First-principles data

LAK on r²SCAN geometries run on amorphous InGaZnO4 (cooled at 3 K/ps), In atom (bonded to 5 O; 3.77 Å from the defect) at an O vacancy (charge +2; the missing O was bonded to 2 Ga and 2 Zn; nearest metals Ga at 2.1 Å, Zn at 2.2 Å, Zn at 2.3 Å, Ga at 2.4 Å and In at 3.4 Å) (remark: such values missed their lab check, which had only other elements; a learned potential made the glass) finished: ¹¹⁵In nuclear quadrupole coupling constant (C_Q) = -251 MHz
DD-PBE0 + transition-state theory with r²SCAN prefactors run on H_i defect in amorphous In-W-Zn oxide, cation ratio In:W:Zn = 3:1:2, mean over samples (remark: a learned potential made the glass; the activation energy is too high, to judge by measurements on In-Ga-Zn oxides) finished: log10 D (cm²/s) at 100 °C, q = +1 = -17.8, log10 D (cm²/s) at 200 °C, q = +1 = -14.4, log10 D (cm²/s) at 300 °C, q = +1 = -12.2, log10 D (cm²/s) at 400 °C, q = +1 = -10.6
LAK on r²SCAN geometries run on amorphous In-Zn oxide (In:Zn = 2:1), O atom (bonded to 3 In and 1 Zn at 2.09 to 2.21 Å), defect-free, quenched sample 5 (remark: such values missed their lab check; a learned potential made the glass) finished: oxygen-17 quadrupolar coupling C_Q = 2.40 MHz
r²SCAN run on amorphous ternary oxide containing indium and gallium in a mole ratio of 1 to 5, Ga atom (bonded to 4 O; 2.38 Å from the defect) at an O vacancy (charge +2; the missing O was bonded to 3 Ga; nearest metals Ga at 2.1 Å, Ga at 2.4 Å, Ga at 3.0 Å, Ga at 3.1 Å and Ga at 3.6 Å) (remark: not checked against measurements; a learned potential made the glass; includes a lasting rearrangement of the glass; without the cell's charged background, about 0.2 eV higher per unit of positive charge; with the core hole its sign may differ) finished: Ga 1s binding energy shift in the initial-state approximation, relative to the Ga mean in the pristine film = 0.29 eV, initial-state Ga 1s core-level binding energy shift relative to the same atom in the defect-free structure = -0.09 eV
PBEsol ΔSCF on r²SCAN+rVV10 geometries run on clean (111) surface of platinum, F atom (bonded to Pt of the surface; one of 2 alike) of reacted XeF2 (split into Xe (on Pt) and 2 × F (on Pt)), coverage 0.94 per nm² (remark: not checked against measurements; other products may be lower) finished: F 1s binding energy shift relative to F bonded to Xe in gas-phase XeF2 (work function of the adsorbate-free surface added) = -4.06 eV
rev-vdW-DF2 run on Ti(CH3)Cl3* → TiCl3* + CH3* on Al-terminated Al3Ti(110) with 17.1 preadsorbed Al atoms/nm², 1.4 nm² cell (remark: this method missed its lab check on clean surfaces' barriers; the path may rise further; only an estimate, as no saddle converged) finished: Ea from the adsorbed reactant = 0.14 eV, transition-state energy referenced to the vapor-phase reactant = -0.33 eV
r²SCAN+rVV10 run on silicon (100)-(2×1) surface with one OH group and one hydrogen atom per dimer and the groups lined up on one side of the row, band of the antisymmetric Hf-Cl stretch of Cl bonded to Hf (one mode per cell) at the reacting site after the step O-H* + O-HfCl3* → (O)2HfCl2* + HCl (earlier: HfCl4 binds at O-H and loses Cl as HCl), 1.2 nm² cell (remark: the product may have lower forms) finished: harmonic normal-mode frequency = 389 cm^-1, harmonic wavenumber after deuteration (H → D) = 388 cm^-1
HISS run on H_O in a-InAlO (In:Al = 2:1), mean over sites, Fermi level at the conduction band minimum, against ½O2 and ½H2 (remark: a learned potential made the glass; not checked against measurements; some of its traps are shallow in r2SCAN, and may ionise in a larger cell; at some sites another trap is over 1 eV lower) finished: ΔEf (charge -1) = 4.54 eV
ωB97M-V/SMD//B3LYP-D4 run on second transition state in the aqueous cleavage of the Ge-O bond of Ge(OH)3-OH by water, 3 further explicit waters, in pure water, associative path; at this point: 2 H transfers finished: Ge–O(leaving group) Wiberg bond index = 0.64, intrinsic atomic orbital partial charge on the central germanium atom = 1.72 e, intrinsic atomic orbital (IAO) charge of the departing oxygen = -0.85 e
PBEsol on HSE06 geometries run on C [Fd-3m], Mn on C's site, charge +1, spin 1, about C3v symmetry, nucleus: C with 4 C at 1.54 Å, 3.56 Å from the atom with the most spin, mean of 6 alike finished: isotropic ¹³C hyperfine coupling constant = 0.13 MHz, ¹³C anisotropic hyperfine parameter b (A∥ = a + 2b) = 0.48 MHz, local spin population from Voronoi analysis = 0.000 electrons
optB88-vdW//rev-vdW-DF2 run on Mo((CH3)3CN)2Cl2* → Mo(CH3C(CH2)(CH3)N)((CH3)3CN)Cl2* + H* on Mo(110) with 11.4 Si nm⁻² preadsorbed, 1.75 nm² cell (remark: the same calculation in rev-vdW-DF2 missed its lab check on clean surfaces' barriers; the surface itself rearranges) finished: transition-state energy referenced to the vapor-phase reactant = -0.68 eV
r²SCAN run on Ge [Fd-3m], Si on Ge's site at the Lomer edge dislocation, Burgers vector 1/2⟨110⟩, line along ⟨110⟩, glide plane (001), core structure: 5/7 ring, one defect per 16.1 Å of line (remark: the crystal between the cell's cores is strongly sheared) finished: shortest interatomic distance from Si in the bulk crystal (charge state 0) = 2.42 Å, net charge on the silicon atom from Löwdin population analysis, for the bulk defect with total charge 0 = 0.13 e, relaxation volume in the bulk, charge state 0 = -3.3 Å^3
HISS run on normal Ge–Ge bond carrying an added O atom close to the Ge(001)/GeO2 interface, 1.1 Å into the Ge from interface 1 (remark: one site in one model; not checked against measurements) finished: binding energy of O relative to a free O atom (positive if bound), charge state 0 before and after binding = 5.09 eV, E_bind (isolated O atom reference, EF = E_VBM(Ge), > 0 if bound) = 5.09 eV, binding energy Eb with respect to a free O atom (EF at Ge mid-gap, Eb > 0 if bound) = 5.09 eV, binding energy relative to an isolated O atom with the Fermi level at the Ge conduction band minimum (positive = bound) = 5.09 eV
B2GP-PLYP-D3(BJ)//ωB97X-D3(BJ) run on gas-phase dissociative electron attachment e⁻ + MnCp(CO)(PF3) → Mn(CO)(PF3)⁻ + Cp (remark: not checked against measurements; the double hybrid and the other functionals disagree; a ground state's spin is unsure; spin-contaminated) finished: thermochemical onset at 0 K = 3.36 eV
RPBE on r²SCAN geometries run on Ni2Si [Pnma, No. 62], zirconium on the nickel site (ZrNi), the lowest of the inequivalent sites, rich limits set by the pure elements or spontaneous vacancies, ignoring other compounds (remark: not checked against measurements) finished: defect formation energy of dissolved Zr, Ni-rich chemical potentials, bulk Zr reference = 0.72 eV, defect formation energy of dissolved Zr, Si-rich chemical potentials, bulk Zr reference = -0.05 eV
harmonic transition-state theory on RPBE//rev-vdW-DF2 run on the reaction Ir(MeCp)(cod)* + O* → Ir(cod)* + cyclo[C(CH3)(O)CHCHCHCH]* on Ir(111) precovered with 7.4 O per nm², 1.61 nm² cell, cod: 1,5-cyclooctadiene (remark: includes a transfer of charge that depends on the cell, and is probably overstated; the barrier may be too high, as the path starts above the reactants' lowest state; the path may rise further; only an estimate, as no saddle converged; may be too fast, as any rise to the separated fragments isn't counted) finished: log10 of the forward rate constant in s⁻¹ at 200 °C, per site at unit coverages = -20.9, log10 of the forward rate constant in s⁻¹ at 300 °C, per site at unit coverages = -14.9, log10 of the forward rate constant in s⁻¹ at 400 °C, per site at unit coverages = -10.7
r²SCAN+rVV10//rev-vdW-DF2 run on Ni(CO)3 adsorbed on (110)-oriented, Al/Ni-terminated NiAl after predeposition of 12.8 Al atoms per nm², 0.94 nm² cell (remark: the same calculation in rev-vdW-DF2 missed its lab check on clean surfaces; the surface itself rearranges) finished: formation energy referenced to solid Ni and gas-phase CH4, H2O and H2 = 5.89 eV, shift in adsorption energy vs. the clean surface (positive if weaker) = 0.74 eV
r²SCAN run on amorphous In-Ga-Zn-O (In:Ga:Zn = 2:1:1), O atom (bonded to 3 In and 1 Zn; 3.47 Å from the defect) at an O vacancy (charge +2; the missing O was bonded to 3 In and 1 Zn; nearest metals In at 2.2 Å, In at 2.4 Å, In at 2.4 Å, Zn at 2.9 Å and Ga at 3.5 Å) (remark: such values missed their lab check; a learned potential made the glass; includes a lasting rearrangement of the glass; the sign means little, as η is near 1) finished: oxygen-17 quadrupolar coupling C_Q = -2.19 MHz, quadrupolar asymmetry = 0.95
HISS run on monoclinic Ga2O3, hafnium–vacancy defect pair (HfGa–VO), on the Ga site with 6 O neighbours at a mean 2.00 Å and the O site with 3 Ga neighbours at a mean 1.87 Å, net spin 1 μB at charge +2 and 0 μB at charge +1, in a metastable form at charge +2 (remark: one charge is never the lowest (negative U); the pair isn't bound at some charges; such values missed their lab check) finished: vertical emission energy for radiative capture of an electron by the defect in charge state +2 = 1.56 eV, Franck-Condon photoionization energy for electron release from charge +1 = 4.66 eV
ωB97M-V/C-PCM//B3LYP-D4 run on breaking of the Si-N bond in a cluster model of SiCN, SiF3-N(CH3)SiH3, on reaction with HF in the aqueous phase, 3 further explicit waters, etchant at 1 mol/L, associative path (remark: this method missed its lab check; ωB97M-V's Si-N barriers are far below those from measured etch rates) finished: Gibbs free energy of activation ΔG‡ at 25 °C for the greatest climb from the reactants or any previously reached minimum = 57.0 kJ/mol, common logarithm of the transition-state theory (TST) rate per bond per second in 1 molar etchant at 25 °C = 2.8
HSE06 on r²SCAN geometries run on amorphous Ga-Zn oxide (Ga:Zn = 1:1), Zn atom (bonded to 4 O; 2.88 Å from the defect) at an O vacancy holding one H (charge +1; as H on metal; the missing O was bonded to 3 Ga; nearest metals Ga at 1.9 Å, Ga at 2.4 Å, Ga at 2.8 Å, Zn at 2.9 Å and Zn at 3.4 Å) (remark: such values missed their lab check; a learned potential made the glass) finished: ⁶⁷Zn NMR quadrupolar coupling parameter C_Q = 13.5 MHz
r²SCAN+rVV10 with HSE06 band edges run on orthorhombic Sb2Se3, aluminum on the antimony site (AlSb), on the 4c site with 5 Se neighbours at a mean 2.84 Å (remark: a further charge may be stable) finished: only stable charge state = 0.00 e
r²SCAN+rVV10 on rev-vdW-DF2 geometries run on pristine (001) surface of β-Mo2N, ordered monolayer of the amine C18H39N (R-NH2 → RNH2*, R = octadecyl) (remark: this kind of calculation missed its lab check; r2SCAN+rVV10's magnetism here may be an artefact) finished: surface density that minimises the energy per molecule, of the two values 3.69 and 5.54 = 3.69 molecules/nm²
HSE06+rVV10 on r²SCAN+rVV10 geometries run on one In atom on free-standing pristine monolayer WSe2 in the 1H phase, under 2% biaxial tension (remark: the same calculation in r2SCAN+rVV10 missed its lab check) finished: binding energy at the most stable site, relative to the free atom (positive = bound) = 1.16 eV, penetration transition-state energy vs. free atom = 3.10 eV